DFT results

RuAgCu2 (I-4m2)
functional: PBEsol
c12: 183.2 GPa
c13: 159.6 GPa
c33: 225.4 GPa
c44: 78.81 GPa
highest spin magnetic moment among all atomic sites: 0.621 μ_B
orientationally averaged unscreened plasma frequency: 2.864 eV

Co2IrMo (P4/mmm)
functional: PBEsol
c12: 243.8 GPa
c13: 218.3 GPa
c33: 462.4 GPa
c44: 214.6 GPa
highest spin magnetic moment among all atomic sites: 0.365 μ_B
VRH Poisson's ratio: 0.271